Computed values

At the HSE06 level, V_O near the SiO2/polar-face 4H-SiC interface (model 3) (0.8 Å into a-SiO2 from interface 1, SiO2/4H-SiC(0001) (Si face), 2 Si neighbors) (remark: one site in one model; a metastable level; this method missed its lab check) shows a transition level above valence band of 4H-SiC (+2/+1) of 0.64 eV, a transition level below conduction band of 4H-SiC (+2/+1) of 2.49 eV, a transition level above valence band of amorphous SiO2 (+2/+1) of 3.19 eV and a transition level below conduction band of amorphous SiO2 (+2/+1) of 4.28 eV.